With RPBE on rescaled r2SCAN geometries, we obtain for an unsupported Ø 0.77 nm nanowire with [100] axial orientation, made of Pt2Si (I4/mmm) (12-atom Pt8Si4 repeat unit) (remark: not checked against measurements) a formation energy per atom relative to the parent bulk crystal at 0 K of 0.783 eV/atom and an excess energy per unit nominal surface area at 0 K of 1.53 J/m².